Computed values

crystal & case & method & N 2p weight in the hole orbital created by vertical ionization [%] & Cl 3p weight in the hole orbital created by vertical ionization [%] & W 5d weight in the hole orbital created by vertical ionization [%] & C 2p weight in the hole orbital created by vertical ionization [%] & RMS radius of the orbital vacated by vertical ionization [angstrom] \\
\hline
gaseous WCl5(NiPr2) & name: pentachloro(diisopropylamido)tungsten & ωB97M-V//ωB97X-D3(BJ) & 46 & 26 & 13 & 12 & 2.1 \\